DFT results

Crystal  System  Functional  Remark  Result
α-quartz SiO2(0001) with a geminal silanol density of 9.7 × 10^14 OH/cm²  etch step (*O)2Si(OH)2 + HF(g) → (*O)2SiF(OH) + H2O(g) (HF replacing OH), 1.44 nm² cell  HSE06-D3(BJ)//r²SCAN+rVV10  not checked against measurements  adsorption energy of the unreacted molecule (negative = exothermic) -0.55 eV; reaction energy from the separated reactants to the separated products 0.02 eV; ΔE (separated reactants → separated products, best site) -0.07 eV; energy of the adsorbed product state with respect to the separated reactants -0.52 eV; desorption energy of the volatile product 0.54 eV
Si(111) with one F on each top Si atom  etch step (*Si)3Si• + CCl4(g) → (*Si)3SiCl + CCl3(g) (the dangling bond taking Cl from CCl4), 1.15 nm² cell  HSE06-D3(BJ)//r²SCAN+rVV10  not checked against measurements  adsorption energy of the unreacted molecule (negative = exothermic) -0.51 eV; reaction energy from the separated reactants to the separated products -1.33 eV; energy of the adsorbed product state with respect to the separated reactants -1.62 eV; desorption energy of the volatile product 0.29 eV
otherwise H-passivated Si(001)-2×1 surface  reaction SiCl2(g) → SiCl2* (addition to dangling bonds; the Si atom bridges the two sites) at the two atoms of one dimer (bare Ge and bare Ge), 2.36 nm² cell  HSE06-D3(BJ)//r²SCAN+rVV10  not checked against measurements; one of the step's bonds has already formed  precursor-state adsorption energy before reaction (negative = bound) -1.51 eV
hydrogen-terminated 4H-SiC(0001) surface  reaction H(g) + H* → H2(g) (abstraction by a radical) at a surface Si atom, 0.98 nm² cell  HSE06-D3(BJ)//r²SCAN+rVV10  not checked against measurements  precursor-state adsorption energy before reaction (negative = bound) -0.01 eV; reaction energy from separated reactants to separated products -0.58 eV; pre-desorption reaction energy, from separated reactants to adsorbed products -0.64 eV; desorption energy of the gas-phase product 0.05 eV
pristine β-Si3N4(0001)  etch step CH3F(g) → CH3 (on 1 N) + F (on 1 Si) (CH3F breaking its C-F bond), 1.50 nm² cell  RPBE//r²SCAN+rVV10  not checked against measurements; the surface is metastable, as it has a lower form  adsorption energy of the pre-reaction complex (negative if exothermic) -0.41 eV; E(product) − E(separated reactants) -3.46 eV